{"compound": "orthorhombic As3Rb2Rh4Si", "space_group": "Amm2", "method": "r2SCAN", "net magnetic moment μ [Bohr magnetons per atom]": 0.00}
{"compound": "Na6(CO3)2S", "space_group": "P-1", "method": "r2SCAN", "net magnetic moment μ [Bohr magnetons per atom]": 0.00}
{"compound": "trigonal B4Hf2N4Zr5", "space_group": "P3m1", "method": "r2SCAN", "net magnetic moment μ [Bohr magnetons per atom]": 0.00}
{"compound": "rhombohedral CaLaPS6Si", "space_group": "R3", "method": "r2SCAN", "net magnetic moment μ [Bohr magnetons per atom]": 0.00}
{"compound": "tetragonal PbPt2SnTh2", "space_group": "P-4m2", "method": "r2SCAN+rVV10", "net magnetic moment μ [Bohr magnetons per atom]": 0.00}
{"compound": "Ca2RuN2", "space_group": "I4/mmm", "method": "r2SCAN", "net magnetic moment μ [Bohr magnetons per atom]": 0.00}
{"compound": "orthorhombic AlO3Sm", "method": "HSE06", "remark": "4f moments left out", "net magnetic moment μ [Bohr magnetons per atom]": 0.00}
{"compound": "orthorhombic Au3CuPa2", "space_group": "Fmmm", "method": "r2SCAN", "remark": "the magnetic order is undecided", "net magnetic moment μ [Bohr magnetons per atom]": 0.00}
{"compound": "monoclinic AsGeNi4", "space_group": "P21/m", "method": "r2SCAN", "net magnetic moment μ [Bohr magnetons per atom]": 0.00}
{"compound": "tetragonal Ge4Sc5", "space_group": "P41212", "method": "r2SCAN", "net magnetic moment μ [Bohr magnetons per atom]": 0.00}
{"compound": "rhombohedral As2BaCa2O8", "space_group": "R-3", "method": "HSE06", "net magnetic moment μ [Bohr magnetons per atom]": 0.00}
{"compound": "rhombohedral KNdS2", "space_group": "R-3m", "method": "r2SCAN+rVV10", "remark": "4f moments left out", "net magnetic moment μ [Bohr magnetons per atom]": 0.00}
{"compound": "monoclinic Ba4HfO10Pu2", "space_group": "P21/c", "method": "r2SCAN+rVV10", "remark": "the magnetic order is undecided", "net magnetic moment μ [Bohr magnetons per atom]": 0.00}
{"compound": "rhombohedral As2BaLi4", "space_group": "R-3m", "method": "HSE06+D3", "net magnetic moment μ [Bohr magnetons per atom]": 0.00}
{"compound": "rhombohedral Ca3SiSnSr", "space_group": "R-3m", "method": "HSE06", "net magnetic moment μ [Bohr magnetons per atom]": 0.00}
{"compound": "orthorhombic Li2O4W", "space_group": "Pnma", "method": "r2SCAN", "net magnetic moment μ [Bohr magnetons per atom]": 0.00}